r2SCAN+rVV10 predicts that Rb4Cu2BiSb (Amm2) has a formation energy of -0.3 eV/atom.
r2SCAN predicts that ZrRh2Zn (P4/mmm) has a formation energy of -0.8 eV/atom.
r2SCAN+rVV10 predicts that Sr6Bi2AsN (P21/c) has a formation energy of -1.1 eV/atom.
r2SCAN+rVV10 gives C14H38N4NiO10 (P-1, #2) a formation energy of -0.5 eV/atom.
r2SCAN+rVV10 gives Ba3Ge2Bi3 (C2/m, #12) a formation energy of -0.8 eV/atom.
r2SCAN gives Sc2Ti3Si4 (P21/c, #14) a formation energy of -0.9 eV/atom.
r2SCAN+rVV10 gives Cs2CuBr3Cl (Immm, #71) a formation energy of -1.4 eV/atom.
r2SCAN predicts that YTaC2 (R-3m, #166) has a formation energy of -0.6 eV/atom.
r2SCAN gives La2Pd4GaSn3 (P-4m2, #115) a formation energy of -0.9 eV/atom.
r2SCAN gives RbNa2BeF6 (C2/c) a formation energy of -2.8 eV/atom.
r2SCAN+rVV10 predicts that KTmCl4 (C2/c, #15) has a formation energy of -2.6 eV/atom.
r2SCAN predicts that HfCoCuSn (F-43m, #216) has a formation energy of -0.2 eV/atom.